Formula  Symmetry  Case  Functional  Remark  Result  experimental value
amorphous Ga-Zn oxide (Ga:Zn = 2:1)  -  O atom (bonded to 2 Ga and 1 Zn; 2.68 Å from the defect) at an O vacancy (charge +2; the missing O was bonded to 3 Ga; nearest metals Ga at 2.4 Å, Ga at 2.5 Å, Ga at 2.6 Å, Ga at 2.8 Å and Zn at 3.0 Å)  LAK on r2SCAN geometries  such values missed their lab check; a learned potential made the glass; includes a lasting rearrangement of the glass  NQCC C_Q for ¹⁷O 5.32 MHz  -
a-InGaZnO$_{4}$ cooled at a rate of 3 × 10¹² K/s  -  O atom (bonded to 2 In, 1 Ga and 1 Zn; 3.57 Å from the defect) at interstitial H (charge -1; as a hydroxyl; nearest metals Ga at 2.6 Å, Ga at 2.6 Å, Zn at 3.1 Å, Zn at 3.1 Å and Zn at 3.2 Å)  r2SCAN  such values missed their lab check; a learned potential made the glass; metals trap two of the electrons, and in HSE06 such forms are almost never as stable as charge +1; includes a lasting rearrangement of the glass  NQCC C_Q for ¹⁷O 2.38 MHz; quadrupolar asymmetry 0.42  -
brookite TiO$_{2}$(001) (Pbca, free-standing slab, 6 cation layers)  -  indices based on a 9.2 × 5.4 × 5.1 Å unit cell, bare surfaces  one-shot HSE06 on r2SCAN+rVV10 orbitals and geometries  this method missed its lab check; the k-mesh can miss a band edge  IP (bulk VBM, average of both sides) 8.16 eV  -
an extra Ba atom in amorphous InGaZnO4  -  charge +2, Fermi level at mid-gap, mean over cells' lowest sites  DD-PBE0 on r2SCAN geometries  not checked against measurements; a learned potential made the glass  incorporation energy relative to an isolated Ba atom -7.66 eV  -
rutile GeO$_{2}$  P4$_{2}$/mnm  Al$_{\mathrm{Ge}}$ center, defects of charge -1 at 1 × 10²⁰ cm⁻³, no scattering by free electrons or holes  r2SCAN + T-matrix and Boltzmann transport  this method missed its lab check on dopants that give free carriers  average phonon-defect relaxation rate 1/τ at 1.5 THz, mass mismatch only 0.059 ns⁻¹; average phonon-defect relaxation rate 1/τ at 2 THz, mass mismatch only 0.18 ns⁻¹; average phonon-defect relaxation rate 1/τ at 3 THz, mass mismatch only 0.93 ns⁻¹; average phonon-defect relaxation rate 1/τ at 4 THz, mass mismatch only 3.7 ns⁻¹; average phonon-defect relaxation rate 1/τ at 6 THz, mass mismatch only 27 ns⁻¹; average phonon-defect relaxation rate 1/τ at 8 THz, mass mismatch only 53 ns⁻¹  -
amidinate ligand loss from Al(N(CH$_{3}$)$_{2}$)(Me-amd)* to give Al(N(CH$_{3}$)$_{2}$)* and Me-amd* on Al/Sc-terminated Al$_{3}$Sc(111)  -  Me-amd: N,N'-dimethylacetamidinate  r2SCAN+rVV10//rev-vdW-DF2  the same calculation in rev-vdW-DF2 missed its lab check; DFT didn't follow the whole path  activation energy from the adsorbed reactant 1.15 eV  -
reaction 1/2 Ru(s) + RuOF4(g) → 1/2 RuO2(s) + RuF4(g)  -  -  rev-vdW-DF2  this method missed its lab check, putting depositions too far uphill  electronic contribution to the reaction energy 0.01 eV; free energy of reaction, ΔG$_{r}$, at 200 °C and a partial pressure of 1 bar for each gas -0.09 eV; free energy of reaction, ΔG$_{r}$, at 300 °C and a partial pressure of 1 bar for each gas -0.11 eV; free energy of reaction, ΔG$_{r}$, at 400 °C and a partial pressure of 1 bar for each gas -0.13 eV  -
interstitial H in amorphous In-Ga-Zn oxide (In:Ga:Zn = 5:1:3)  -  168-atom sample no. 6  HSE06 (relaxed in HSE06)  a learned potential made the glass; not checked against measurements; the RPA puts such levels lower in energy  thermodynamic transition level (+1/-1) below E$_{C}$ (most favorable site per charge state, only hydride configurations at q = -1) -1.22 eV; depth of the thermodynamic transition level ε(+1/-1) below the CBM, using the most stable site for each charge -0.89 eV  -
amorphous 2:1:1 indium-gallium-zinc oxide  -  In atom (bonded to 5 O; 3.66 Å from the defect) at interstitial H (charge +1; as a hydroxyl; nearest metals In at 2.6 Å, Ga at 2.6 Å, In at 2.7 Å, Ga at 2.8 Å and In at 2.8 Å)  r2SCAN  not checked against measurements; a learned potential made the glass; without the cell's charged background, about 0.2 eV higher per unit of positive charge; with the core hole its sign may differ  In 1s binding energy shift in the initial-state approximation, relative to the In mean in the pristine film 0.17 eV; initial-state ΔBE(In 1s) vs. the same atom without the defect -0.03 eV  -
gaseous IF  -  name: iodine monofluoride  CCSD(T)//ωB97X-D3(BJ)  not checked against measurements  vertical ionization potential 10.42 eV; AIE 10.39 eV; vertical EA 1.14 eV; adiabatic electron affinity 1.99 eV; VDE (anion) 2.95 eV  -
tetragonal HfO$_{2}$ in P42/nmc with non-compensating O vacancies at 1.56% of the O sites  -  Hf$_{32}$O$_{63}$ supercell in its lowest-energy orientation, clamped to the +2% biaxially strained (111) plane of the polar phase  PBEsol  the same calculation in r2SCAN+rVV10 missed its lab check; the tetragonal cell is distorted, and is tetragonal only on average  one third of the trace of the static dielectric tensor at fixed strain 34.0; clamped out-of-plane static dielectric constant, with the fourfold axis tilted about 55° from the normal 27.1; smallest principal component of the clamped static dielectric tensor 18.5; middle principal static relative permittivity at fixed strain 31.1; highest principal static k value at fixed strain 52.4  -
(0001) surface of Al$_{0.25}$Ga$_{0.75}$N, hydrogen-terminated away from the reaction site  -  reaction Mg(C5H5)2(g) + NH2* → NH(MgC5H5)* + C5H6(g) (exchange with a surface group; the two bonds swap partners) at a surface Ga atom, θ(H) = 3/4, H adsorbed on a neighbouring Ga atom, in-plane cell area 1.04 nm²  rev-vdW-DF2//r2SCAN+rVV10  not checked against measurements; a higher saddle may lie on the way; one random arrangement of the alloy; the saddle covers only a later part of the step; the surface rearranged as it relaxed  activation barrier from the start of the path 1.94 eV; apparent activation energy (TS relative to the separated reactants) 0.34 eV; reverse barrier height with respect to the products in their adsorbed state 0.67 eV  -
fluorinated monoclinic ZrO2(-111), with 18.0 F per nm²  -  etch step HBr(g) → Br (on 1 Zr) + H (on 1 O) (HBr splitting its H-Br bond, starting over Zr and O), lateral cell size: 1.33 nm²  RPBE//r2SCAN+rVV10  not checked against measurements; a surface atom is also pulled from its site; the surface is metastable, as it has a lower form  relative energy of the product (separated reactants = 0) 0.73 eV  -
extra zinc atom in H-free silicon oxycarbide glass containing 9% C  -  charge q = +2, E$_{F}$ − E$_{VBM}$ = E$_{g}$/2, mean of the per-cell minimum-energy sites  DD-PBE0 on r2SCAN geometries  not checked against measurements; the glass is a bond-switching model  incorporation energy relative to an isolated Zn atom 1.03 eV  -
gas-phase dissociative electron attachment e⁻ + SnCpCl3 → SnCl3 + Cp⁻  -  -  r2SCAN-D4//ωB97X-D3(BJ)  not checked against measurements  minimum energy thermochemically required for the reaction at 0 K 0.29 eV  -
Al  Fm-3m  (243) surface, unreconstructed, vicinal to (111)  LDA on rescaled PBEsol geometries  not checked against measurements  E$_{vac}$ − E$_{F}$ 4.29 eV  Al (fcc, Fm-3m): work function 4.2 eV (photoelectric)
bare (0001) face of ruthenium  -  isopropoxodimethylaluminium adsorbed on a full inhibitor layer of (dimethylamino)trimethylsilane (bound by SiMe3(NMe2) → SiC5H14N* + ½ H2; 1.9 per nm²), less one molecule per cell,, 1.57 nm² periodic slab model  r2SCAN+rVV10  not checked against measurements  ΔE$_{ads}$ for the molecularly adsorbed state (negative = stable) -2.30 eV  -
monoclinic HfO$_{2}$  -  W$_{\mathrm{Hf}}$ center, charge 0, spin 1, about C1 symmetry, nucleus: O with 2 Hf at 2.04 to 2.11 Å and 1 W at 2.06 Å, 2.06 Å from the atom with the most spin  HSE06  -  isotropic hyperfine interaction with the oxygen-17 nucleus 2.17 MHz; b(¹⁷O) in A∥ = a + 2b -3.13 MHz; ¹⁷O quadrupolar coupling constant C$_{Q}$ -2.92 MHz; η$_{EFG}$ 0.35; N↑ − N↓ in the atom's Voronoi cell 0.086 electrons; l = 1 component of the spin population in the atom's PAW sphere 0.026 electrons  -
β-Ga2O3  C2/m  Ag on Ga's site, on the Ga site with 6 O neighbours at a mean 2.00 Å, net spin 2 μB at charge 0 and 1 μB at charge -1  HISS  from an extrapolated curve; such barriers missed their lab check, and real ones can be far lower  classical barrier to electron trapping by the defect in charge state 0, from configuration-coordinate curves 0.66 eV  -
substitutional V at the W site in freestanding monolayer 2H-WSe$_{2}$ under 2% biaxial tensile strain  -  -  r2SCAN+rVV10  not checked against measurements  neutral formation energy from bcc V and bcc W -0.35 eV  -
Sr,Mo-codoped polar orthorhombic ZrO$_{2}$ (Pca2₁) with 6.25% Sr and 6.25% Mo on the cation sites  -  no applied stress, one SQS realization with cell contents Zr$_{28}$Sr$_{2}$Mo$_{2}$O$_{64}$  r2SCAN  not checked against measurements; the polar phase is strongly distorted; uncertain, as one strain is very soft  polycrystalline bulk modulus in the Hill approximation 109 GPa; Hill-averaged shear modulus 69 GPa  -
CaGaN  P4/nmm  at the r2SCAN equilibrium geometry  PBEsol + Boltzmann transport with a constant mean free path  the same calculation in r2SCAN missed its lab check; so anisotropic that a polycrystal's value can lie far from the mean  ordinary Hall coefficient R$_{0}$ at 295 K in a weak field parallel to a (negative for electron-like carriers) -9.18 ×10⁻¹⁰ m³/C; ordinary Hall resistivity per unit field ρ$_{H}$/B at 295 K for weak B along c (negative for electron-like conduction) -1.06 ×10⁻¹⁰ m³/C; directional mean of the ordinary Hall coefficient for ω$_{cτ}$ ≪ 1 at 295 K (R$_{H}$ < 0 for electrons) -6.47 ×10⁻¹⁰ m³/C  -
a free-standing (001) film of 6 cation layers cut from polar orthorhombic (Pca21) ZrO2  -  polar axis c, 1×2 cell, with 2 × (OH⁻ added on the positive face and H⁺ added on the negative face), doped with 1 Si for Zr per 53 Å² cell, dopants in the outermost cation layer at the polarization's negative face  PBEsol on r2SCAN+rVV10 geometries  not checked against measurements  Si substitution energy referenced to α-cristobalite (taken up) and monoclinic ZrO$_{2}$ (given off) -0.771 eV per Si  -
amorphous In-Ga-Zn oxide (In:Ga:Zn = 1:1:2)  -  O atom (bonded to 1 In, 1 Ga and 1 Zn; 3.79 Å from the defect) at interstitial H (charge -1; as a hydroxyl; nearest metals Zn at 2.5 Å, In at 2.6 Å, Zn at 2.6 Å, Zn at 2.9 Å and Zn at 3.0 Å)  r2SCAN  such values missed their lab check; a learned potential made the glass; it may ionize in a larger cell; metals trap two of the electrons, and in HSE06 such forms are almost never as stable as charge +1; includes a lasting rearrangement of the glass; the sign means little, as η is near 1  NQCC C_Q for ¹⁷O 2.71 MHz; quadrupolar asymmetry 0.96  -
AlN  -  C$_{\mathrm{N}}$ center, q = -1, without phonon-carrier scattering, orientational average  HSE06 (partly with r2SCAN force constants) + T-matrix and Boltzmann transport  the same calculation in r2SCAN missed its lab check on dopants that give free carriers; the defect's scattering is probably a little low; the change in the bonds probably reaches beyond the atoms calculated  defect concentration at which κ$_{latt}$(300 K) is 10% below its defect-free value 7.9e+19 per cm³  -
indium-doped wurtzite Al$_{0.67}$Sc$_{0.33}$N (4.17% of cation sites)  -  no applied stress, one quasirandom Al$_{30}$Sc$_{16}$In$_{2}$N$_{48}$ supercell, single-domain homogeneous reversal by way of the h-BN-type structure  PBEsol  not checked against measurements  barrier height for polarization switching 65.5 meV per formula unit; relative energy of the reversed state (initial state = 0, dopants not redistributed) 3.0 meV per formula unit; switched charge density along c divided by two (P$_{s}$) 108.9 μC/cm2  -
amorphous In-Ga oxide (In:Ga = 1:1)  -  O atom (bonded to 3 In; 2.95 Å from the defect) at an O vacancy holding one H (charge -1; as H on metal; the missing O was bonded to 3 In; nearest metals In at 1.7 Å, In at 1.9 Å, In at 2.4 Å, Ga at 3.4 Å and In at 3.4 Å)  HSE06 on r2SCAN geometries  such values missed their lab check; a learned potential made the glass; metals trap two of the electrons, and in HSE06 such forms are almost never as stable as charge +1  NQCC C_Q for ¹⁷O 3.93 MHz  -
two-atom system of uncharged Ar and Cr in free space  -  CM-frame energies, classical scattering off the repulsive wall of the lowest electronic state found  scalar-relativistic ωB97M-V  not checked against measurements  diffusion cross section at 100 eV 3.31 Å²; diffusion cross section at 300 eV 1.89 Å²; diffusion cross section at 1000 eV 0.943 Å²; diffusion cross section at 3000 eV 0.436 Å²  -
La,Ta co-doped antipolar orthorhombic Pbca HfO$_{2}$ with 3.12% La and 3.12% Ta on the cation sites  -  no applied stress, one SQS realization with cell contents Hf$_{30}$LaTaO$_{64}$  r2SCAN+rVV10  not checked against measurements  theoretical energy band gap (counting any defect levels) 4.18 eV  -
AlSb  -  O$_{\mathrm{Sb}}$ center, charge state -1, off-center O, free-carrier scattering neglected, defect concentration 1×10²⁰ cm⁻³  HSE06 (partly with r2SCAN force constants) + T-matrix and Boltzmann transport  the same calculation in r2SCAN missed its lab check on dopants that give free carriers  phonon thermal conductivity at room temperature with the defect's mass mismatch but unchanged force constants 34.3 W/(m K)  -
gas-phase oxygen transfer Ir(acac)(CO) + N2O → IrO(acac)(CO) + N2  -  acac: acetylacetonate  r2SCAN-D4//ωB97X-D3(BJ)  the same calculation in ωB97M-V missed its lab check on activation energies; strong spin-orbit coupling is left out  activation enthalpy at 298 K relative to the separated reactants on the triplet surface 53.5 kJ mol⁻¹  -
oxygen interstitial defect in a-In-Ga-O, In/Ga = 3/1  -  site whose q = 0 relaxed structure is a peroxide, cation distances 2.04 Å (Ga) and 2.14 Å (In) for one O, 2.16, 2.32 and 2.40 Å (all In) for the other  r2SCAN  a learned potential made the glass; not checked against measurements, and a related check on crystals missed; the RPA puts such levels lower in energy; one site in one model  charge-state transition level (0/2-) under the CBM 0.38 eV  -